crystal, symmetry, system, method, average volume per atom [Å³/atom]
CsB(OH)4, P42_12, no spin, r2SCAN, 10.9
TiMoRe, P-3m1, -, r2SCAN, 15.2
Mg2HfB6, P6/mmm, -, r2SCAN+rVV10, 9.7
Cu3GaTe2I2, P-4m2, -, r2SCAN+rVV10, 26.9